Calculated properties

Task: estimate the TASK result for LiCuGa2Se2S2 in C2 (+1.2% biaxial strain in the (010) plane).
Answer: calculated band gap 2.24 eV